HfZrCSb (P6_3mc) by GGA-PBEsol → formation energy from the elements -0.9 eV atom⁻¹
Cs2RbMg3H9 (R-3m) by r2SCAN+rVV10 → formation energy from the elements -0.4 eV atom⁻¹
CdGa4Bi4Te (R3m) by LDA (remark: doubtful: it includes the strain energy of another functional's geometry) → formation energy from the elements 0.0 eV atom⁻¹
Ag2CdSiS3Te (Cm) by rev-vdW-DF2 (remark: doubtful: it includes the strain energy of another functional's geometry) → formation energy from the elements -0.4 eV atom⁻¹
MgTaVO2F8 (Cm) by BEEF-vdW → formation energy from the elements -3.1 eV atom⁻¹
Mg5Cu (P-62m) by GGA-PBEsol → formation energy from the elements 0.0 eV atom⁻¹
Au5Si (P-62m) by r2SCAN-L → formation energy from the elements 0.2 eV atom⁻¹
Hg4ZnS5 (I-4m2) by r²SCAN → formation energy from the elements -0.4 eV atom⁻¹
TaIrAl (I4mm) by WC → formation energy from the elements -0.6 eV atom⁻¹
TiNiB4 (Cmmm) by GGA-PBEsol → formation energy from the elements -0.5 eV atom⁻¹
Mg2Pb3S4Se (R3m) by GGA-PBEsol → formation energy from the elements -0.7 eV atom⁻¹
In3Se2S2 (C2/m) by SG4 (remark: doubtful: it includes the strain energy of another functional's geometry) → formation energy from the elements -0.5 eV atom⁻¹
Ga6N2SbAs3 (P1) by GGA-PBEsol → formation energy from the elements -0.2 eV atom⁻¹
ZnHg3SeTe3 (R3m) by PET-OMat-S (machine-learned potential) → formation energy from the elements -0.2 eV atom⁻¹
Mg4CuGa (I422) by MS-B86bl → formation energy from the elements -0.1 eV atom⁻¹
TaRu2Si (P4/mmm) by rSCAN (remark: doubtful: it includes the strain energy of another functional's geometry) → formation energy from the elements -0.5 eV atom⁻¹
Ti2TaSi3 (Pmmm) by GGA-PBEsol → formation energy from the elements -0.5 eV atom⁻¹
SnPtS2Te2 (P2/m) by rVV10 (remark: doubtful: it relaxed to a cell whose proportions differ from the given one's by over 8%) → formation energy from the elements -0.4 eV atom⁻¹
MnNbPt2 (P4/mmm) by HSE → formation energy from the elements -0.6 eV atom⁻¹
Li2HgSiS3Se (Cm) by HSE → formation energy from the elements -0.9 eV atom⁻¹
CdZn5Se6 (R3m) by LDA (remark: doubtful: it includes the strain energy of another functional's geometry) → formation energy from the elements -0.5 eV atom⁻¹
LiCa2SbO (P4/mmm) by r2SCAN+D3(BJ) → formation energy from the elements -2.0 eV atom⁻¹
Hf3ZrCN3 (Pmm2) by r2SCAN-L → formation energy from the elements -1.7 eV atom⁻¹
CSi5 (I-4m2) by PET-OMAD-S (machine-learned potential) → formation energy from the elements 0.2 eV atom⁻¹